Computed values

- TiAl2 (space group P63/mmc), V substituting for Ti, 1 in 12: PBEsol electronic density of states near the Fermi level (within about 0.4 eV) 0.508 states/eV per atom
- tetragonal Hf4CN (space group I41md, no. 109), phosphorus dopant on a nitrogen site, 1 out of 6: MVS electronic density of states near the Fermi level (within about 0.4 eV) 0.390 states/eV per atom
- CsCl-type CoFe, silver dopant on an iron site, 1 out of 16: PBEsol electronic density of states near the Fermi level (within about 0.4 eV) 0.757 states/eV per atom, spin polarization P close to the Fermi level -58.18 %, M_tot per cell 68.53 Bohr magnetons, maximum site-projected spin moment 2.764 Bohr magnetons
- rhombohedral Sr2SnPbH12 (space group R-3, no. 148): WC electronic density of states near the Fermi level (within about 0.4 eV) 0.087 states/eV per atom
- tetragonal YRhPtSi2 (space group I-4m2, no. 119), neutral rhodium interstitial, simulation box of 25 atoms: r²SCAN electronic density of states near the Fermi level (within about 0.4 eV) 0.447 states/eV per atom
- NbW2MoS8 (space group Imm2), neutral S vacancy (site 2 of 4), 24-atom cell: HSE06+D3(BJ) electronic density of states near the Fermi level (within about 0.4 eV) 0.114 states/eV per atom
- Hf5Bi4 (space group I4/m), neutral Bi interstitial, 27-atom cell: HSE06 electronic density of states near the Fermi level (within about 0.4 eV) 0.607 states/eV per atom
- tetragonal Sc3Pd12Sb (space group P4/mmm, no. 123), neutral antisite palladium on the scandium sublattice (site 2 of 2), simulation box of 32 atoms: r2SCAN+D3(BJ)-ATM electronic density of states near the Fermi level (within about 0.4 eV) 0.611 states/eV per atom
- triclinic ScHf5N5 (space group P-1, no. 2), oxygen dopant on a nitrogen site (site 2 of 3), 1 out of 15: r²SCAN electronic density of states near the Fermi level (within about 0.4 eV) 0.318 states/eV per atom
- tetragonal Ta3B2 (space group P4/mbm, no. 127), titanium dopant on a tantalum site (12-fold site), 1 out of 18: PBEsol electronic density of states near the Fermi level (within about 0.4 eV) 0.324 states/eV per atom
- tetragonal SrZrPd2 (space group P4/mmm, no. 123), neutral vacant palladium site, simulation box of 32 atoms: HSE06 electronic density of states near the Fermi level (within about 0.4 eV) 0.516 states/eV per atom
- orthorhombic V2MoB4 (space group Immm, no. 71), carbon dopant on a boron site (9-fold site), 1 out of 20: SG4 electronic density of states near the Fermi level (within about 0.4 eV) 0.428 states/eV per atom
- hexagonal ScZrSnC (space group P-6m2, no. 187), nitrogen dopant on a carbon site, 1 out of 8: r2SCAN+D3(BJ) electronic density of states near the Fermi level (within about 0.4 eV) 0.326 states/eV per atom
- rhombohedral PtPd3In4 (space group R-3m, no. 166): r2SCAN-L electronic density of states near the Fermi level (within about 0.4 eV) 0.362 states/eV per atom
- monoclinic Al5N4As (space group Cm, no. 8): PBEsol electronic density of states near the Fermi level (within about 0.4 eV) 0.089 states/eV per atom
- monoclinic Sc5Ga3 (space group C2/m, no. 12), hafnium dopant on a scandium site (site 3 of 4), 1 out of 20: PBEsol electronic density of states near the Fermi level (within about 0.4 eV) 0.959 states/eV per atom